Crystal & Symmetry & Theory & Lattice constant a [Å] & Lattice constant c [Å] \\
\hline
Zr4InN3 & P63/mmc & r²SCAN & 3.261 & 25.57 \\
Ag$_5$CaIn & I$\bar{4}$m2, no. 119 & r²SCAN & 7.170 & 5.496 \\